{"formula": "gas-phase reaction Zr(nPr)(NMe2)3 → ZrH(NMe2)3 + propene", "xc": "CCSD(T)//PBE0-D3(BJ)", "remark": "not checked against measurements", "enthalpy of activation at 298 K (one step) [kJ mol⁻¹]": 128.3}
{"formula": "Cu(111) (clean surface)", "case": "ordered monolayer of the alkyne C20H38 (R-C≡CH → RCC* + ½ H2, R = octadecyl), 1-molecule cell, 4.55 molecules/nm²", "xc": "optB88-vdW on rev-vdW-DF2 geometries", "remark": "this kind of calculation missed its lab check; such changes were mostly too negative; noisy by about 0.05 eV", "work function difference (coated minus uncoated) [eV]": -1.81}
{"formula": "reaction GaH(AsH3)(g) + e⁻ → Ga(AsH3)(g) + H⁻(g)", "xc": "CCSD(T)//ωB97X-D3(BJ)", "remark": "not checked against measurements", "thermodynamic threshold energy at 0 K [eV]": 2.12}
{"formula": "gaseous O3", "case": "name: ozone", "xc": "ωB97X-D3(BJ)", "ZPE [eV]": 0.187}
{"formula": "intermediate in the aqueous cleavage of the Si-Si bond of SiH(OH)2-SiH3 (a cluster model of silicon) by F⁻", "case": "3 further explicit waters, etchant at 1 mol/L, associative path; at this point: adduct", "xc": "B3LYP-D4/C-PCM", "distance between the central Si and the leaving Si [Å]": 2.360, "internuclear separation R(Si–F) of the new bond [Å]": 1.771, "angle between the newly formed bond and the leaving-group bond [degrees]": 87}
{"formula": "splitting of a free IrH2 molecule into neutral IrH and H fragments", "xc": "PBE0-D3(BJ)//ωB97X-D3(BJ)", "remark": "not checked against measurements", "bond dissociation energy at 0 K [eV]": 2.98}
{"formula": "4H-SiC", "sg": "P63mc", "case": "Re on Si's site, on the quasi-cubic site of Si, net spin 2 μB at charge +1 and 1 μB at charge 0", "xc": "HISS", "remark": "from an extrapolated curve; such barriers missed their lab check, and real ones can be far lower", "classical barrier for electron capture at charge state +1 (configuration-coordinate diagram) [eV]": 1.32}
{"formula": "the reaction Co(tmeda)* → Co(CH3N(CH2)CH2CH2N(CH3)CH3)* + H* on Co/Si-terminated CoSi(100)", "case": "tmeda: tetramethylethylenediamine", "xc": "optB88-vdW//rev-vdW-DF2", "remark": "this method puts whole depositions too far uphill", "reaction energy for separately adsorbed reactants and products [eV]": -0.14}
{"formula": "quartz (silicon dioxide)", "sg": "P3221, No. 154", "case": "Cu at the Si position (Cu_Si), charge 0, spin 3/2, about C2 symmetry, nucleus: O with 1 Si at 1.63 Å and 1 Cu at 1.79 Å, 1.79 Å from the atom with the most spin, mean of 2 alike", "xc": "r²SCAN on HSE06 geometries", "remark": "in a test radical the isotropic part was over 25% off the all-electron value", "a_iso(¹⁷O) [MHz]": -24.8, "¹⁷O anisotropic HFCC A_aniso (A∥ = A_iso + 2A_aniso) [MHz]": -13.2}
{"formula": "GaN(0001), with three F for every four top Ga atoms", "case": "reaction GaCl2* + F* + SiCl4(g) → GaCl3* + SiFCl3(g) at a top Ga atom (originally bonded to 3 N and 3 F), 1.40 nm² surface cell", "xc": "rev-vdW-DF2//r²SCAN+rVV10", "remark": "not checked against measurements; a state may be metastable; the polar slab has an unscreened field", "ΔE_rxn for the ligand-uptake step [eV]": -0.83}
{"formula": "aqueous cleavage of the Sn-O bond of Sn(OH)3-OZn(OH)(H2O)2 (a cluster model of an oxide of In, Ga, Zn or Sn, such as IGZO or ITO) by acid hydrolysis with H3O⁺", "case": "1 M etchant, +3 explicit H2O, hydrolytic cleavage", "xc": "ωB97M-V/C-PCM//B3LYP-D4", "remark": "this method missed its lab check; the change with temperature is unreliable; the metal has fewer neighbors than in many solids, so may react far more easily than its film; the metal may hold too few waters; ωB97M-V's barriers on metals are below measured ones; forms with a further bridge, which can be much lower, were left out", "per-bond log10 TST rate (rate in s⁻¹) for 1 M etchant at T = 80 °C": 0.8, "per-bond log10 TST rate (rate in s⁻¹) for 1 M etchant at T = 160 °C": 3.0}
{"formula": "free-standing HfO2 slab (parent phase: antipolar orthorhombic Pbca, orientation: (201), cation layers: 3)", "case": "clean slab, indexed to a 10.0 × 5.2 × 5.0 Å bulk cell", "xc": "one-shot HSE06 on r²SCAN+rVV10 orbitals and geometries", "remark": "not checked against measurements; the film left that phase as it relaxed, and what it became depends on the search; the k-mesh can miss a band edge", "IP (average of both sides) [eV]": 7.66, "mean of the top- and bottom-surface EAs [eV]": 1.96, "computed energy gap (counting any surface states) [eV]": 5.70}